When ZrNb$_{2}$WN$_{4}$ [P3m1, #156] is calculated with PBEsol, the bulk modulus B$_{0}$ is 328 GPa. We ran HSE06 on Y$_{9}$Zn$_{2}$Ga [Cmmm, #65] and found that its bulk modulus B$_{0}$ is 49 GPa. When Ca2HFBr2 [No. 115] is calculated with rVV10, the bulk modulus B$_{0}$ is 32 GPa. We ran PBEsol on In4PAsSb2 [Amm2] and found that its bulk modulus B$_{0}$ is 50 GPa. We ran rVV10 on Bi4Sb2Se4Te5 [Cm] and found that its bulk modulus B$_{0}$ is 34 GPa. When Pb$_{2}$SnS$_{2}$Te [P$\bar{3}$m1, #164] is calculated with PET-OMat-S (machine-learned potential), the bulk modulus B$_{0}$ is 47 GPa. When Y$_{2}$GaTe [Cmcm, #63] is calculated with PET-OMat-S (machine-learned potential), the bulk modulus B$_{0}$ is 62 GPa. We ran PBEsol on Sr2Au2Sb [Immm] and found that its bulk modulus B$_{0}$ is 55 GPa. When Ba$_{2}$CaO$_{3}$ [Immm, #71] is calculated with PBEsol, the bulk modulus B$_{0}$ is 82 GPa. We ran PBEsol on HfVO$_{4}$ [P2/c, #13] and found that its bulk modulus B$_{0}$ is 240 GPa. When V$_{4}$CuTe$_{8}$ [F$\bar{4}$3m, #216] is calculated with PET-OMat-S (machine-learned potential), the bulk modulus B$_{0}$ is 44 GPa. When Nb$_{2}$CoIrPb$_{2}$ [P$\bar{4}$m2, #115] is calculated with r2SCAN, the bulk modulus B$_{0}$ is 162 GPa. When Hf$_{4}$GaAsN$_{2}$ [P$\bar{6}$m2, #187] is calculated with PBEsol, the bulk modulus B$_{0}$ is 177 GPa. When Te$_{2}$As$_{2}$S [C2/m, #12] is calculated with r2SCAN+D3(BJ), the bulk modulus B$_{0}$ is 36 GPa. When Pd$_{3}$Au$_{4}$ [Immm, #71] is calculated with PBEsol, the bulk modulus B$_{0}$ is 188 GPa. When La$_{2}$Fe$_{3}$ [P$\bar{3}$m1, #164] is calculated with PBEsol, the bulk modulus B$_{0}$ is 33 GPa.